tetragonal (P42/nmc) ZrO2 with Gd on 6.25% of the cation sites and compensating vacancies on 1.56% of the O sites, clamped to the polar phase's (001) plane at -3% biaxial strain, in its own lowest orientation, one quasi-random Zr30Gd2O63 cell | r²SCAN (remark: not checked against measurements) | average high-frequency dielectric constant ε∞: 5.02
Ga-doped, O-deficient tetragonal ZrO₂ (P42/nmc) with Ga on 6.25% of cation sites and compensating vacancies on 1.56% of O sites, clamped to the polar phase's (111) plane at 0% biaxial strain, in its own lowest orientation, one quasi-random Zr30Ga2O63 cell | LDA (remark: not checked against measurements) | average high-frequency dielectric constant ε∞: 5.49
P21/c HfO₂ with 3.12% of the cations replaced by Ce, stress-free, one quasi-random Hf31CeO64 cell | PBEsol (remark: not checked against measurements) | average high-frequency dielectric constant ε∞: 5.03
Eu-doped, O-deficient tetragonal Hf₀.₅Zr₀.₅O₂ (P42/nmc) with Eu on 6.25% of cation sites and compensating vacancies on 1.56% of O sites, stress-free, one quasi-random Hf15Zr15Eu2O63 cell | r²SCAN+rVV10 (remark: not checked against measurements) | average high-frequency dielectric constant ε∞: 4.87
Ni-doped monoclinic Hf₀.₅Zr₀.₅O₂ (P21/c) with Ni on 6.25% of cation sites and charge-compensating vacancies on 3.12% of O sites, stress-free, one quasi-random Hf15Zr15Ni2O62 cell | r²SCAN+rVV10 (remark: not checked against measurements) | average high-frequency dielectric constant ε∞: 4.69
polar orthorhombic (space group No. 29) ZrO₂ co-substituted with Al (6.25% of cation sites) and Gd (6.25% of cation sites) plus compensating O-site vacancies (3.12% of O sites), stress-free, one quasi-random Zr28Al2Gd2O62 cell | r²SCAN (remark: not checked against measurements; a more distorted form of the stress-free polar phase is lower) | average high-frequency dielectric constant ε∞: 4.82
P21/c monoclinic ZrO₂ with cation-site Ga (12.5%) and anion-site F (6.25%), stress-free, one quasi-random Zr28Ga4O60F4 cell | HSE06 (remark: not checked against measurements) | average high-frequency dielectric constant ε∞: 4.32
Ce-doped o-HfO₂ (Pca2₁) at 12.5% of the cation sites, with the dopants layered in successive adjacent cation planes perpendicular to a, stress-free, Hf28Ce4O64 cell | r²SCAN+rVV10 (remark: not checked against measurements) | average high-frequency dielectric constant ε∞: 5.03
polar orthorhombic (Pca21) ZrO₂ with Ta on 12.5% of the cation sites and N on 6.25% of the anion sites, stress-free, one quasi-random Zr28Ta4O60N4 cell | LDA (remark: not checked against measurements) | average high-frequency dielectric constant ε∞: 5.88
yttrium and gadolinium co-doped monoclinic HfO₂ (P21/c) on 6.25% and 6.25% of cation sites respectively, with 3.12% of O sites vacant for charge compensation, stress-free, one quasi-random Hf28Y2Gd2O62 cell | r²SCAN (remark: not checked against measurements) | average high-frequency dielectric constant ε∞: 4.43
polar orthorhombic (Pca21) ZrO₂ with Yb on 6.25% of the cation sites and compensating vacancies on 1.56% of the O sites, stress-free, one quasi-random Zr30Yb2O63 cell | PBEsol (remark: not checked against measurements) | average high-frequency dielectric constant ε∞: 5.42
tetragonal (P42/nmc) ZrO2 with Ba on 3.12% of the cation sites and compensating vacancies on 1.56% of the O sites, clamped to the polar phase's (001) plane at -3% biaxial strain, in its own lowest orientation, one quasi-random Zr31BaO63 cell | r²SCAN (remark: not checked against measurements) | average high-frequency dielectric constant ε∞: 5.02
Ti-doped t-Hf₀.₅Zr₀.₅O₂ (P42/nmc, 6.25% Ti on cation sites), clamped to the polar phase's (111) plane at +2% biaxial strain, in its own lowest orientation, one quasi-random Hf15Zr15Ti2O64 cell | PBEsol (remark: not checked against measurements; the tetragonal cell is distorted, and is tetragonal only on average) | average high-frequency dielectric constant ε∞: 5.40
P42/nmc-phase HfO₂ whose cation sites are 6.25% Nb and whose anion sites are 3.12% N, stress-free, one quasi-random Hf30Nb2O62N2 cell | r²SCAN (remark: not checked against measurements; the tetragonal cell is distorted, and is tetragonal only on average; the cell is held, and may deform if free) | average high-frequency dielectric constant ε∞: 4.87
t-ZrO₂ (space group P42/nmc) with 3.12% Ge on cation sites and 1.56% uncompensated V_O per O site, stress-free, one quasi-random Zr31GeO63 cell | PBEsol (remark: not checked against measurements) | average high-frequency dielectric constant ε∞: 5.65
P42/nmc-phase ZrO₂ whose cation sites are 3.12% Gd and whose anion sites are 1.56% F, stress-free, one quasi-random Zr31GdO63F cell | LDA (remark: not checked against measurements) | average high-frequency dielectric constant ε∞: 5.53